DFT results

compound & system & functional & remark & log10 of the defect diffusivity in cm²/s, charge +1, 100 °C & log10 of the defect diffusivity in cm²/s, charge +1, 200 °C & log10 of the defect diffusivity in cm²/s, charge +1, 300 °C & log10 of the defect diffusivity in cm²/s, charge +1, 400 °C \\
\hline
H interstitial in low-density amorphous InGaZnO4 (5.24 g/cm³) & N = 168 atoms, sample 1 & HISS + transition-state theory with r2SCAN prefactors & a learned potential made the glass; the activation energy is too high, to judge by measurements & -17.4 & -13.7 & -11.4 & -9.8 \\